bare W(110) surface, surface W atom (bonded to 10 W, and to C of the adsorbate; level with the adsorbate-free surface's top heavy atom; one of 2 alike) beside reacted HfCp2Me2 (split into C10H10Hf (on W) and 2 × CH3 (on W)), coverage 0.88 per nm² | PBEsol ΔSCF on r²SCAN+rVV10 geometries (remark: its lab check passed, but had no case like this; other products may be lower) | core-level W 4f7/2 binding energy (from the Fermi level, calibrated to one measured line) 31.17 eV | core-level W 4f7/2 binding-energy shift (relative to the substrate's own line) -0.22 eV